formula & functional & remark & minimum CB to CB+1 separation ΔE$_{min}$ around the CBM [eV] & vertical energy gap from the conduction band edge to the next band up [eV] \\
\hline
α-GaF$_{3}$ & r²SCAN & or more & 5.00 & 5.00 \\